Calculated properties

Task: estimate the r2SCAN+rVV10 result for Si3C2S2 [P-4m2, tetragonal].
Answer: shear modulus 48 GPa and Young's modulus 115 GPa

Q: What does r²SCAN give for AgCdVO4 (silver cadmium vanadium oxide) [Pnma, orthorhombic]?
A: The shear modulus is 32 GPa and the Young's modulus is 86 GPa.

Task: estimate the r2SCAN+rVV10 result for In4SbTe3 [Pm-3m, cubic].
Answer: shear modulus 25 GPa and Young's modulus 65 GPa

Q: What does r2SCAN+rVV10 give for KRhSe2 (potassium rhodium selenide) [R-3m, rhombohedral]?
A: The shear modulus is 34 GPa and the Young's modulus is 86 GPa.

Q: What does r²SCAN give for Bi4In3Ni7Zr6La [R3, rhombohedral]?
A: The shear modulus is 64 GPa and the Young's modulus is 161 GPa.

Task: estimate the r2SCAN+rVV10 result for GaI (gallium iodide) [Cmcm, orthorhombic].
Answer: shear modulus 11 GPa and Young's modulus 28 GPa

Task: estimate the r²SCAN result for Hf2Pt2InAs (hafnium platinum indium arsenide) [I-42d, tetragonal].
Answer: shear modulus 61 GPa and Young's modulus 162 GPa

Q: What does r²SCAN give for Si13As9 [P2/m]?
A: The shear modulus is 19 GPa and the Young's modulus is 44 GPa.

Task: estimate the r²SCAN result for ordered In1.5Al0.5S3 [R3, rhombohedral].
Answer: shear modulus 33 GPa and Young's modulus 87 GPa

Task: estimate the r²SCAN result for AlSi4C4N [Cmc21].
Answer: shear modulus 183 GPa and Young's modulus 432 GPa

Task: estimate the r2SCAN+rVV10 result for Sr4PtBi2 [I-42d].
Answer: shear modulus 17 GPa and Young's modulus 43 GPa

Q: What does r2SCAN+U give for Zn2Mo3O8 [P63mc]?
A: The shear modulus is 75 GPa and the Young's modulus is 200 GPa.

Q: What does r2SCAN+rVV10 give for Cs3Ag2GaS4 (cesium silver gallium sulfide) [P21/c, monoclinic]?
A: The shear modulus is 7 GPa and the Young's modulus is 18 GPa.

Q: What does r²SCAN give for LiMgB3 [R-3m]?
A: The shear modulus is 49 GPa and the Young's modulus is 116 GPa.

Q: What does r²SCAN give for CoNi7B8 (cobalt nickel boride) [Cmm2, orthorhombic]?
A: The shear modulus is 129 GPa and the Young's modulus is 335 GPa.

Task: estimate the r²SCAN result for Ti6OsSi (titanium osmium silicide) [Pm-3, cubic].
Answer: shear modulus 42 GPa and Young's modulus 114 GPa

Task: estimate the GGA-PBEsol result for W2TiO6F3 [P3m1, trigonal].
Answer: shear modulus 78 GPa and Young's modulus 203 GPa

Task: estimate the r²SCAN result for Tm2PdSi3 (thulium palladium silicide) [P6/mmm, hexagonal].
Answer: shear modulus 69 GPa and Young's modulus 172 GPa

Q: What does GGA-PBEsol give for Sr2NbO4 (strontium niobium oxide) [I4/mmm, tetragonal]?
A: The shear modulus is 65 GPa and the Young's modulus is 170 GPa.

Task: estimate the r2SCAN+rVV10 result for intermetallic BaAu2Ga2 [I4/mmm, tetragonal].
Answer: shear modulus 20 GPa and Young's modulus 54 GPa

Q: What does r2SCAN+rVV10 give for Cu2AuNbTe4 (copper gold niobium telluride) [P-42m, tetragonal]?
A: The shear modulus is 23 GPa and the Young's modulus is 57 GPa.

Q: What does r²SCAN give for ordered K0.5Na0.375Li0.125Si [P21/c, monoclinic]?
A: The shear modulus is 9 GPa and the Young's modulus is 23 GPa.

Task: estimate the r²SCAN result for intermetallic Ni9In6Ga2Sn [P6/mmm, hexagonal].
Answer: shear modulus 57 GPa and Young's modulus 148 GPa

Q: What does r²SCAN give for Ti2Sn8O5 (titanium tin oxide) [P21, monoclinic]?
A: The shear modulus is 33 GPa and the Young's modulus is 81 GPa.

Q: What does r²SCAN give for intermetallic MnOs3Al2 [P-3m1, trigonal]?
A: The shear modulus is 156 GPa and the Young's modulus is 390 GPa.

Task: estimate the r2SCAN+rVV10 result for In3Br4 (indium bromide) [Pm-3m, cubic].
Answer: shear modulus 6 GPa and Young's modulus 16 GPa

Task: estimate the r²SCAN result for Pd3As2Se [P63/mmc, hexagonal].
Answer: shear modulus 26 GPa and Young's modulus 73 GPa

Q: What does r2SCAN+rVV10 give for InSn2Cl5 (indium tin chloride) [I4/mcm, tetragonal]?
A: The shear modulus is 11 GPa and the Young's modulus is 27 GPa.

Task: estimate the r2SCAN+U result for Ca2AgNi2V2O12As [Ibca, orthorhombic].
Answer: shear modulus 53 GPa and Young's modulus 138 GPa

Task: estimate the r²SCAN result for Hf4B2BiS [P-6m2].
Answer: shear modulus 89 GPa and Young's modulus 219 GPa

Q: What does r2SCAN+rVV10 give for Sr2IrAl [R3m]?
A: The shear modulus is 10 GPa and the Young's modulus is 27 GPa.

Task: estimate the r²SCAN result for TiTa14V3C9 (titanium tantalum vanadium carbide) [P3, trigonal].
Answer: shear modulus 145 GPa and Young's modulus 367 GPa